Simulation summary

DFT-HSE06 predicts that RuPbO3 (P21/m) has a calculated band-gap energy of 1.25 eV.

DFT-HSE06 predicts that ReSTe (F-43m) has a calculated band-gap energy of 0.54 eV.

vdW-DF2 predicts that CdBa2F6 (I4/mmm) has a calculated band-gap energy of 3.91 eV.

WC gives AlRu6Ni (P4/mmm) (in the unit cell of NiCu6Al) a calculated band-gap energy of 0.00 eV.

DFT-PBEsol gives AlZn3ScO6 (R3m) a calculated band-gap energy of 2.04 eV.

M08-SO predicts that Ag2MgSiTe4 (I-42m) (ε = -1.5% along [110], all other strain components zero) has a calculated band-gap energy of 3.01 eV.

DFT-r2SCAN gives Ba6CaAu (I4/mmm) a calculated band-gap energy of 0.00 eV.

HSE12s gives NiIr2 (P-3m1) (under biaxial strain of -1.5% in the (11-20) plane) a calculated band-gap energy of 0.00 eV.